DFT results

Task: estimate the rev-vdW-DF2 result for Ir(MeCp)(chd) adsorbed on Ir(211) precovered with 7.7 O per nm² (1.82 nm² cell, chd: 1,3-cyclohexadiene) (remark: an adsorbate's ring lies on the surface, and has nearly left its metal; an adsorbed state may be short-lived).
Answer: minimum Ir-Ir bond length between adsorbate and surface 2.57 Å, d(C_ads–Ir_surf), shortest 2.12 Å, longest C–C bond in the adsorbed species 1.54 Å and longest iridium-carbon bond length in the adsorbate 2.29 Å